Simulation summary

[LAK ΔSCF on r2SCAN geometries] InGaZnO4 (amorphous, low density, 4.75 g/cm³), no defects (remark: such values missed their lab check; a learned potential made the glass): change in the mean binding-energy difference O 1s less In 3d (relative to crystalline In2O3, highest of 8 quenched samples) = 0.22 eV, 1-standard-deviation spread of the change in the mean oxygen 1s minus indium 3d binding energy difference over 8 quenched samples = 0.07 eV, change in the mean binding-energy difference O 1s less Zn 2p (relative to crystalline ZnO, mean over 8 quenched samples) = -0.29 eV, change in the mean binding-energy difference O 1s less Zn 2p (relative to crystalline ZnO, lowest of 8 quenched samples) = -0.42 eV, change in the mean binding-energy difference O 1s less Zn 2p (relative to crystalline ZnO, highest of 8 quenched samples) = -0.17 eV, 1-standard-deviation spread of the change in the mean oxygen 1s minus zinc 2p binding energy difference over 8 quenched samples = 0.1 eV